Q: What does PET-MAD-S 1.6 (machine-learned potential) give for HfNbGe2 (space group R-3m) (remark: without LO-TO splitting)?
A: The top zone-centre optical mode is 257 cm-1.

Q: What does PBEsol give for WPd₂ intermetallic (space group #71) (+3% isotropic strain within the (001) plane) (remark: without LO-TO splitting)?
A: The top zone-centre optical mode is 230 cm-1.

Q: What does HSE06 give for magnesium cadmium telluride (Mg₃CdTe₄) (space group #215) (remark: without LO-TO splitting)?
A: The top zone-centre optical mode is 269 cm-1.

Q: What does PET-MAD-S 1.6 (machine-learned potential) give for hafnium zirconium tungsten nitride (HfZr₄WN₆) (space group #156) (remark: without LO-TO splitting)?
A: The top zone-centre optical mode is 647 cm-1.

Q: What does MACE-MPA-0 (machine-learned potential) give for cadmium manganese selenide (CdMnSe₂) (space group #25) (remark: not the ground state; without LO-TO splitting)?
A: The top zone-centre optical mode is 200 cm-1.

Task: estimate the MACE-MPA-0 (machine-learned potential) result for LaGa₃Al intermetallic (space group #107) (remark: without LO-TO splitting).
Answer: top zone-centre optical mode 308 cm-1

Task: estimate the LDA result for MnAl₂ intermetallic (space group #123) (constrained to the MnGa₂ lattice) (remark: without LO-TO splitting).
Answer: top zone-centre optical mode 411 cm-1

Task: estimate the PBEsol result for InLaCuGa₂ intermetallic (space group #119) (remark: without LO-TO splitting).
Answer: top zone-centre optical mode 240 cm-1